When tetragonal HfO2:Sr,W (P42/nmc, 3.12% Sr and 3.12% W relative to all cations) (zero pressure, one Hf30SrWO64 SQS) is calculated with DFT-LDA (remark: not checked against measurements; the tetragonal cell is distorted, and is tetragonal only on average), the average ion-clamped dielectric constant ε_∞ is 5.25.
We ran r2SCAN+rVV10 on a free-standing (100) film of 6 cation layers cut from polar orthorhombic (Pca21) Hf0.5Zr0.5O2 (polar axis c, Hf and Zr in alternate planes, 1×2 cell, bare, doped with 1 Ca for Hf and 1 O vacancy per 51 Å² cell, dopants in the second cation layer at the face with the lower vacuum level before doping) (remark: not checked against measurements; includes a move of the O vacancy to the surface) and found that its solution energy per Ca, taking up rock-salt CaO and giving off monoclinic HfO2 is 0.669 eV per Ca and its Δ(ΔE_vac) on doping (higher minus lower vacuum-level face of the undoped film) is 0.11 eV.
When gaseous Zr(OMe)4(NCMe) (name: (acetonitrile)tetramethoxozirconium) is calculated with G0W0@ωB97X-D3(BJ)//ωB97X-D3(BJ) (remark: not checked against measurements), the E_B of occupied level 19 (numbered from the HOMO, degenerate levels grouped) is 36.4 eV.
When silver replacing indium (AgIn) in bixbyite In2O3 (Ia-3, cubic) (In site with O coordination number 6 and average bond distance 2.18 Å, supercell moment 0 μB for charge +2, 1 μB for charge +1) is calculated with HISS (remark: a lower electronic state was found; such values missed their lab check), the vertical photoluminescence energy for electron capture at charge +2 is 1.70 eV.
We ran r2SCAN meta-GGA on hydrogen interstitial migration in hexagonal NbSi2 (niobium silicide) (P6222, hexagonal) (highest TS for [001] diffusion, H coordination: 2 Si + 1 Nb) (remark: rough, from a coarse k-mesh) and found that its Ω_rel is 3.6 Å3.
When an Al atom (bonded to O and 2 C, and to N of the surface) of intact adsorbed AlMe2(OiPr) on TiN(111) with NH adsorbed at 100% of the lattice positions that the next N atoms would occupy (surface coverage 1.08 nm⁻²) is calculated with PBEsol ΔSCF on r2SCAN+rVV10 geometries (remark: its lab check passed, but had no case like this; an idealized termination; its calibration, in a metal, may not carry over; the hole is probably overscreened in this small cell), the Al 2p3/2 BE (vs. E_F, one-point calibration to experiment) is 72.98 eV.
When an unsupported 2.83-nm-thick nanosheet with (001) faces, made of tetragonal Os2Al3 intermetallic (I4/mmm, tetragonal) (20 atomic layers, Al termination top and bottom, bulk-truncated d_12(Al–Os) = 1.26 Å) is calculated with PBEsol + non-self-consistent spin-orbit coupling on rescaled r2SCAN geometries, the electronic density of states at the Fermi energy, N(E_F) is 0.324 states/(eV atom).
We ran rev-vdW-DF2 on the reaction TiCpCl3* + SiH3* → TiCpCl2* + SiH3Cl* on Si/Ti-terminated C54-TiSi2(131) (axes a < b < c) (remark: this method missed its lab check; a much lower path may exist) and found that its activation barrier with respect to the separately adsorbed reactants is 1.94 eV.
When the gas-phase reaction SiFI3 + HI → SiI4 + HF is calculated with transition-state theory with Eckart tunneling on PBE0-D3(BJ)//ωB97X-D3(BJ) (remark: the same calculation in ωB97M-V missed its lab check on rates), the common logarithm of the high-pressure limiting rate coefficient in cm³ molecule⁻¹ s⁻¹ at 100 °C is -37.2, the common logarithm of the high-pressure limiting rate coefficient in cm³ molecule⁻¹ s⁻¹ at 200 °C is -32.2, the common logarithm of the high-pressure limiting rate coefficient in cm³ molecule⁻¹ s⁻¹ at 300 °C is -28.9 and the common logarithm of the high-pressure limiting rate coefficient in cm³ molecule⁻¹ s⁻¹ at 400 °C is -26.5.
We ran optB88-vdW on rev-vdW-DF2 geometries on an ordered monolayer of the phosphonic acid C4H11O3P (R-PO(OH)2 → RPO3H* + ½ H2, R = butyl) on uncoated θ-TaN(0001) whose outermost layer is Ta (3.36 molecules/nm², 1 per cell) (remark: this kind of calculation missed its lab check; such changes were mostly too negative; noisy by about 0.05 eV; a packing that reacted further is lower, so the layer may not last) and found that its coating-induced work function change is -2.93 eV.
We ran r2SCAN meta-GGA on an O atom (bonded to 1 In and 3 Zn; 2.92 Å from the defect) at interstitial H (charge -1; as a hydroxyl; nearest metals Zn at 2.2 Å, In at 2.5 Å, Zn at 2.5 Å, Zn at 2.6 Å and Zn at 2.7 Å) in amorphous In-Zn oxide (In:Zn = 1:2) (remark: such values missed their lab check; a learned potential made the glass; it may ionize in a larger cell; metals trap two of the electrons, and in HSE06 such forms are almost never as stable as charge +1; includes a lasting rearrangement of the glass) and found that its C_Q (e²qQ/h) of ¹⁷O is -1.54 MHz and its asymmetry η_Q of the quadrupole coupling tensor is 0.75.
When Ga-on-Al substitution close to the Al2O3/GaN(0001) heterointerface (depth 1.1 Å in a-Al2O3 from interface 2 with the N face (000-1) of GaN, site with 1 N and 4 O neighbours) is calculated with HISS (remark: one site in one model; the same calculation in HSE06 missed its lab check), the thermodynamic charge transition level ε(+1/0) referenced to the GaN valence band maximum is 0.49 eV.